Relaxed structures from a DFT study of an O vacancy near the interface of amorphous SiO2 on β-Ga2O3(010)

They can include metastable forms and reference structures, such as a clean host or a free molecule. Learned potentials proposed many of the starting structures, and made any amorphous part.

A periodic cell (Ga128O351Si80), relaxed in HSE06:
559
Lattice="9.5114 11.2917 0 -14.9839 11.2917 0 0 0 24.9266" pbc="T T T"
O -1.524 14.396 0.117
O 1.22 3.114 0.151
O -6.233 16.43 0.346
O -3.499 5.143 0.357
O -5.045 14.031 0.435
O -2.304 2.744 0.463
Ga -5.52 5.107 0.53
Ga -2.465 6.74 0.477
O -4.631 10.506 0.522
O 7.624 10.511 0.534
Ga -8.258 16.397 0.533
Ga -5.214 18.038 0.481
Ga 0.217 4.544 0.62
Ga -2.518 15.837 0.57
Ga -10.874 12.197 0.685
Ga 1.375 12.197 0.683
O -7.647 7.039 0.783
O 4.6 7.043 0.791
O -3.84 8.078 0.774
O -8.246 9.622 0.805
O 3.999 9.623 0.811
O -8.869 12.651 0.829
O 3.38 12.654 0.833
O -9.73 15.474 0.787
O 2.522 15.469 0.782
O -6.579 19.375 0.781
O 1.127 6.103 0.908
O -1.61 17.391 0.892
O 0.514 8.78 0.974
Ga -6.665 10.396 0.99
Ga 5.58 10.395 0.999
Ga -14.404 11.241 1.028
Ga -2.159 11.23 1.012
O -12.766 11.972 1.036
O -0.52 11.964 1.022
O -2.247 20.07 0.967
Ga 2.885 6.419 1.228
Ga 0.146 17.711 1.214
O -1.508 6.817 2.054
O -4.249 18.11 2.053
O -0.711 4.139 2.22
Ga 0.41 7.456 2.219
Ga -9.333 9.558 2.227
Ga 2.912 9.555 2.232
O -2.241 9.804 2.192
O -3.455 15.432 2.167
Ga -2.331 18.747 2.212
O -4.974 21.101 2.199
O 0.005 1.197 2.332
O -5.326 5.906 2.279
O -2.735 12.481 2.313
Ga -10.525 15.132 2.313
Ga 1.72 15.129 2.303
O -8.058 17.2 2.278
Ga -2.489 3.419 2.415
Ga -6.587 7.224 2.396
Ga 5.666 7.226 2.401
O -5.91 8.945 2.36
O 6.34 8.951 2.365
O -10.457 10.963 2.361
O 1.791 10.963 2.359
Ga -7.889 12.844 2.408
Ga 4.359 12.844 2.412
O -11.203 13.427 2.384
O 1.042 13.424 2.372
O -7.144 14.53 2.378
O 5.109 14.528 2.395
Ga -5.232 14.712 2.389
O 3.168 5.151 2.517
O -9.817 7.73 2.493
O 2.433 7.728 2.509
Ga -3.981 9.087 2.486
O -6.626 11.499 2.507
O 5.625 11.502 2.513
Ga -13.095 13.075 2.492
Ga -0.851 13.066 2.473
O 0.431 16.443 2.505
Ga -6.714 20.387 2.493
Ga -2.367 6.579 3.705
Ga -1.089 9.941 3.709
Ga -2.459 15.607 3.736
O -5.738 16.126 3.732
Ga -5.107 17.871 3.704
Ga -3.819 21.241 3.715
Ga -1.007 0.901 3.805
Ga 0.275 4.313 3.805
Ga -5.008 4.586 3.757
O -3.001 4.835 3.75
O 0.024 8.504 3.787
O -8.288 9.65 3.838
O 3.962 9.655 3.841
Ga -3.753 12.19 3.782
O -4.958 13.566 3.825
O -1.211 14.271 3.843
Ga -7.742 15.878 3.758
O -1.869 17.359 3.834
O -2.707 19.803 3.782
O -2.212 2.278 3.853
O 1.528 2.981 3.872
O 0.871 6.064 3.858
O -7.522 6.945 3.924
O 4.732 6.95 3.928
O -3.641 7.896 3.853
Ga -6.468 10.224 3.939
Ga 5.782 10.227 3.946
O -4.427 10.447 3.867
O 7.826 10.452 3.875
O -12.705 11.703 3.904
O -0.464 11.696 3.89
Ga -10.68 11.984 3.889
Ga 1.567 11.98 3.885
O -8.865 12.614 3.927
O 3.381 12.615 3.929
O -9.563 15.296 3.893
O 2.68 15.293 3.887
O -6.375 19.194 3.857
Ga 2.875 6.341 4.016
Ga 0.133 17.633 4.003
O -5.235 5.707 5.344
O -1.464 6.731 5.301
O -2.056 9.716 5.298
O -2.789 12.385 5.341
Ga -0.958 13 5.345
O -7.221 14.493 5.345
O -3.432 15.349 5.279
O -7.962 17.006 5.341
O -4.197 18.027 5.296
Ga -2.374 18.656 5.346
O -4.784 21.014 5.304
O -0.043 1.095 5.362
Ga -2.515 3.45 5.373
O -0.687 4.058 5.358
Ga -6.472 7.056 5.434
Ga 5.785 7.062 5.437
Ga 0.366 7.351 5.358
O -9.899 7.637 5.407
O 2.352 7.636 5.417
O -5.9 8.842 5.372
O 6.352 8.85 5.375
Ga -3.894 9.107 5.381
Ga -9.271 9.4 5.358
Ga 2.979 9.396 5.36
O 1.737 10.745 5.393
O -10.506 10.753 5.401
Ga 4.396 12.748 5.443
Ga -7.848 12.75 5.44
Ga -13.2 13.014 5.372
O -11.217 13.288 5.391
O 1.022 13.28 5.374
O 5.028 14.49 5.359
Ga -5.261 14.741 5.351
Ga 1.655 15.045 5.409
Ga -10.578 15.051 5.424
O 0.414 16.409 5.445
Ga -6.623 20.405 5.387
O 3.167 5.122 5.457
O -6.649 11.363 5.454
O 5.602 11.369 5.459
O -2.262 2.206 6.834
Ga -5.027 4.481 6.85
O -3.019 4.726 6.834
Ga -2.469 6.504 6.831
O -3.673 7.888 6.832
Ga -1.06 9.862 6.85
O -5.011 13.495 6.81
O -1.201 14.169 6.824
Ga -2.415 15.538 6.795
O -5.752 16.022 6.809
Ga -5.207 17.798 6.825
O -6.402 19.189 6.837
Ga -1.041 0.855 6.879
O 1.535 2.885 6.856
Ga 0.311 4.242 6.915
O 0.899 5.993 6.9
O 0.105 8.459 6.91
O -8.292 9.549 6.915
O 3.956 9.562 6.917
Ga -6.442 10.12 6.91
Ga 5.808 10.125 6.913
O -4.416 10.392 6.877
O 7.838 10.399 6.882
O -0.453 11.642 6.886
O -12.691 11.66 6.908
Ga -10.717 11.916 6.924
Ga 1.522 11.898 6.917
Ga -3.791 12.144 6.856
O -8.894 12.494 6.929
O 3.339 12.492 6.924
Ga -7.751 15.788 6.857
O -1.844 17.293 6.881
O -2.621 19.773 6.902
Ga -3.791 21.176 6.857
Ga 2.923 6.271 6.984
O -7.474 6.851 6.956
O 4.792 6.861 6.961
O -9.593 15.208 6.973
O 2.631 15.205 6.965
Ga 0.169 17.564 6.971
Ga -2.476 3.343 8.32
Ga -3.915 9.067 8.34
Ga -13.209 12.996 8.316
Ga -0.97 12.966 8.282
O -7.234 14.372 8.322
O 5 14.367 8.323
Ga -5.237 14.62 8.318
O -3.408 15.242 8.302
Ga -6.642 20.377 8.346
O -0.017 0.979 8.4
O -0.662 3.96 8.438
O -5.165 5.669 8.374
O -1.512 6.616 8.401
Ga 0.355 7.191 8.44
O -9.911 7.581 8.416
O 2.351 7.577 8.414
O -5.921 8.804 8.399
O 6.331 8.819 8.398
O -2.068 9.625 8.38
O -6.679 11.319 8.419
O 5.57 11.336 8.418
O -2.761 12.267 8.377
O -7.877 16.968 8.383
O -4.235 17.923 8.386
Ga -2.391 18.527 8.426
O -4.789 20.922 8.389
O 3.17 5.073 8.46
Ga -6.44 6.997 8.496
Ga 5.83 7.001 8.5
Ga -9.301 9.343 8.451
Ga 2.944 9.338 8.45
O -10.513 10.726 8.476
O 1.712 10.71 8.469
Ga -7.923 12.66 8.476
Ga 4.304 12.656 8.473
O -11.219 13.274 8.469
O 1.002 13.259 8.452
O 0.388 16.362 8.456
Ga -10.527 15.061 8.604
Ga 1.673 15.05 8.58
O -5.656 15.851 9.749
O 1.426 2.737 9.842
Ga -4.953 4.353 9.835
O -2.971 4.539 9.767
O -3.721 7.783 9.764
O -4.884 13.38 9.827
O -1.306 14.035 9.805
Ga -2.46 15.453 9.838
O -6.465 19.096 9.76
O -2.123 2.119 9.858
O 0.891 5.877 9.916
Ga -2.54 6.366 9.901
Ga -1.09 9.688 9.936
Ga -6.464 10.125 9.86
Ga 5.795 10.133 9.85
O -4.436 10.342 9.865
O 7.815 10.369 9.87
Ga -3.719 12.019 9.933
Ga -7.612 15.648 9.873
O -1.851 17.172 9.922
Ga -5.275 17.676 9.884
Ga -0.96 0.745 9.964
Ga 2.879 6.255 9.967
O -7.48 6.871 9.985
O 4.788 6.877 9.986
O -0.073 8.213 10.004
O -8.314 9.587 9.977
O 3.939 9.605 9.968
O -12.693 11.452 9.988
O -0.478 11.459 9.967
Ga 1.436 11.948 9.953
Ga -10.771 11.97 9.954
O -8.948 12.477 10.001
O 3.25 12.462 9.981
O 2.732 15.397 10.046
Ga 0.138 17.565 9.966
O -2.809 19.496 10.022
Ga -3.813 20.984 9.95
Ga 0.174 4.12 10.121
O -9.452 15.394 10.07
Ga -2.682 3.212 11.234
O -7.112 14.375 11.218
O 5.004 14.36 11.199
O 3.51 5.048 11.344
O -9.875 7.534 11.319
O 2.399 7.546 11.307
Ga -4.123 8.753 11.287
Ga -13.176 12.903 11.272
Ga -0.976 12.912 11.258
Ga -5.247 14.469 11.302
Ga -6.854 20.044 11.301
O -5.043 5.702 11.369
Ga -6.968 5.754 11.368
O -2.35 9.575 11.384
O -11.331 13.132 11.397
O 0.864 13.146 11.391
O -3.376 15.091 11.426
O 0.74 16.346 11.354
O -7.741 17 11.386
Ga -9.671 17.054 11.362
O -5.084 20.877 11.39
O -5.941 9.147 11.499
O 6.31 9.171 11.496
O -6.828 11.4 11.483
O 5.403 11.423 11.474
Ga 4.172 12.8 11.546
O 0.077 0.821 11.614
Ga 0.603 7.158 11.598
Ga -9.184 9.182 11.585
Ga 3.073 9.195 11.572
O -2.68 12.098 11.588
Ga -7.99 12.84 11.553
Ga -2.157 18.428 11.648
O -2.421 6.044 11.704
O -5.129 17.458 11.688
O -10.631 10.341 11.835
O 1.613 10.36 11.808
Ga -11.462 14.776 12.166
Ga 0.724 14.782 12.177
Si -3.867 6.213 12.463
Si -2.254 10.757 12.49
O -1.084 14.428 12.538
Si -6.562 17.53 12.469
Si -4.98 22.052 12.503
O 1.731 3.12 12.568
Si 0.386 4.13 12.613
Si -6.687 10.162 12.571
Si 5.558 10.184 12.56
O 0.61 5.689 12.726
O -0.059 8.482 12.683
O -2.804 19.762 12.718
O -2.395 2.399 12.794
O -4.088 7.753 12.797
Si -2.428 15.397 12.774
O -2.135 16.945 12.761
O -6.852 19.057 12.824
O -12.948 11.047 12.879
O -0.711 11.054 12.858
O -5.163 13.61 12.905
O -8.086 9.538 12.975
O 4.159 9.564 12.97
Si -11.71 9.912 12.991
Si 0.533 9.924 12.968
O 3.149 12.809 13.003
O -9.036 12.859 12.998
O -7.162 6.265 13.13
O 5.094 6.286 13.117
O -3.211 10.438 13.705
O 1.894 15.038 13.709
O -10.331 15.064 13.716
O -5.941 21.719 13.713
O -3.848 5.297 13.78
O -5.808 10.642 13.809
O 6.442 10.683 13.787
O -6.474 16.581 13.766
O -0.353 3.489 13.905
O -3.102 14.732 14.075
Si -1.679 2.622 14.207
Si -9.215 13.85 14.206
Si 3.007 13.817 14.203
Si -4.45 13.853 14.31
Si -10.411 16.703 14.32
Si 1.827 16.672 14.324
O -11.201 9.952 14.524
O 1.031 9.963 14.505
Si 7.788 10.913 14.632
O 4.386 14.501 14.594
O -7.872 14.575 14.628
Si -4.463 10.872 14.657
O 3.028 5.532 14.813
O 0.283 16.8 14.816
O -1.436 1.179 14.917
Si -3.956 4.249 14.988
O -4.197 12.413 15.03
Si -6.666 15.576 15.005
O -2.59 3.462 15.231
O -5.357 14.718 15.321
O -9.898 13.116 15.443
O 2.336 13.109 15.458
O -6.694 5.42 15.568
O 1.289 7.479 15.597
O -9.422 16.781 15.565
O -1.437 18.757 15.607
Si -11.001 9.083 15.866
Si 1.228 9.096 15.852
O -4.566 9.916 15.937
O 7.655 10.006 15.943
Si 2.336 6.319 16.067
Si -0.396 17.592 16.075
O -4.301 4.958 16.388
O -5.177 7.393 16.42
O -7.011 16.345 16.372
O -7.914 18.758 16.445
O 5.151 9.248 16.525
O -9.59 9.525 16.509
O 2.633 9.55 16.5
O -7.069 9.207 16.564
Si -5.597 5.871 16.666
O -8.647 7.077 16.744
O 3.588 7.107 16.739
Si -8.324 17.226 16.662
Si -5.503 8.919 16.789
Si 6.717 8.993 16.784
O -12.118 9.451 16.974
O 0.112 9.461 16.964
Si -10.338 13.313 16.968
Si 1.907 13.297 16.987
O 1.645 5.261 17.109
O -11.86 12.793 17.057
O 0.391 12.765 17.075
O -1.086 16.532 17.112
Si -8.434 8.63 17.172
Si 3.799 8.662 17.155
O -10.252 14.872 17.404
O 1.979 14.854 17.426
O -9.393 12.477 17.978
O 2.87 12.471 17.988
O -6.126 5.592 18.172
O -8.852 16.907 18.163
O 0.834 1.872 18.325
O -1.912 13.155 18.316
O -1.693 2.11 18.395
O -5.281 9.095 18.359
O 6.898 9.199 18.354
O -4.436 13.396 18.379
O -3.443 10.938 18.466
O 8.823 10.95 18.502
Si -12.627 12.684 18.472
Si -0.392 12.672 18.482
O -6.984 13.265 18.524
O 5.27 13.288 18.54
Si -12.274 9.665 18.573
Si -0.031 9.664 18.566
Si -1.627 16.739 18.65
Si 1.12 5.463 18.654
Si -9.678 15.638 18.727
Si 2.554 15.622 18.745
O -3.236 16.646 18.738
O -0.488 5.377 18.769
O -8.545 8.617 18.791
O 3.707 8.65 18.776
Si -0.483 1.204 18.94
Si -3.232 12.479 18.919
O 1.627 6.953 18.965
O -1.185 8.649 19.022
O -12.684 11.165 18.956
O -0.46 11.154 18.969
O -1.13 18.232 18.962
O -3.933 19.957 19.021
Si -2.95 2.658 19.24
Si -8.448 13.031 19.172
Si 3.809 13.031 19.185
Si -5.696 13.935 19.222
O -5.566 15.538 19.325
O -2.81 4.259 19.351
O -10.93 9.42 19.432
O 1.322 9.433 19.417
Si -4.399 9.962 19.356
Si 7.838 9.98 19.367
O -11.846 13.618 19.522
O 0.383 13.61 19.534
Si -9.889 8.201 19.605
Si 2.371 8.222 19.597
O -8.861 14.545 19.596
O 3.372 14.535 19.619
O -10.852 16.095 19.728
O 1.379 16.088 19.74
O 1.645 4.435 19.799
O -1.108 15.719 19.803
Si -1.658 5.26 19.881
Si -4.406 16.532 19.851
O -2.407 6.653 20.115
O -5.137 17.93 20.093
Si -2.125 8.219 20.242
O -3.539 8.954 20.245
Si -4.881 19.499 20.224
O -6.314 20.197 20.201
Si 3.025 3.748 20.3
Si 0.271 15.033 20.308
O -5.324 10.826 20.353
O 6.951 10.838 20.4
O -8.537 12.019 20.414
O 3.728 12.015 20.424
O -0.548 1.175 20.575
O -3.299 12.433 20.553
O -5.687 13.394 20.749
O 6.566 13.406 20.765
O -9.586 7.83 21.129
O 2.678 7.856 21.121
Si -4.789 12.123 21.192
Si 7.477 12.148 21.218
O -0.981 4.865 21.316
O -3.725 16.122 21.277
O -1.429 8.621 21.638
O -4.203 19.909 21.627
Si -9.233 11.679 21.841
Si 3.025 11.685 21.85
O -10.748 12.222 21.838
O 1.51 12.227 21.837
O -11.743 14.696 21.865
O 0.49 14.694 21.872
O -9.02 10.112 22.159
O 3.24 10.121 22.178
Si -9.379 8.586 22.535
Si 2.874 8.594 22.537
O -4.896 11.864 22.732
Si -3.874 15.501 22.743
Si -1.131 4.232 22.777
O 7.37 11.9 22.757
Si -11.543 13.306 22.772
Si 0.7 13.3 22.771
O -2.997 14.151 22.838
O -0.238 2.893 22.864
O -5.458 15.137 22.942
O -2.712 3.847 22.961
O -8.439 12.512 22.97
O 3.814 12.526 22.976
O -0.824 12.741 22.963
O -13.068 12.759 22.98
O -8.154 7.744 23.232
O 4.094 7.746 23.237
Si -1.874 8.726 23.17
Si -4.621 20.017 23.165
O -10.709 8.436 23.439
O 1.538 8.44 23.434
O -3.415 9.314 23.364
O -6.16 20.61 23.367
O -1.91 7.276 23.819
Si -1.973 13.399 23.843
O -4.654 18.571 23.825
Si 0.773 2.125 23.869
O -0.848 9.707 23.935
O -3.584 21 23.911
O -5.874 6.258 24.044
O -3.565 16.312 24.105
O -8.609 17.558 24.052
O -0.851 5.019 24.164
Si -6.944 7.426 24.221
Si 5.302 7.432 24.229
O -10.902 13.497 24.208
O 1.335 13.496 24.209
O -6.01 8.798 24.282
O 6.234 8.807 24.296
Si -7.968 12.877 24.423
Si 4.288 12.88 24.431
O -7.485 14.452 24.391
O 4.773 14.453 24.405
Si -5.974 15.035 24.442
O -0.142 0.899 24.527
Si -3.228 3.746 24.461
Si -11.545 9.435 24.458
Si 0.712 9.437 24.463
O -10.709 10.774 24.476
O 1.545 10.777 24.473
O -2.885 12.174 24.508
Ga -4.781 12.256 24.459
Ga 7.473 12.265 24.488
Si -4.438 9.107 24.566
Si -7.177 20.406 24.575
O -6.643 11.963 24.777
O 5.609 11.962 24.786
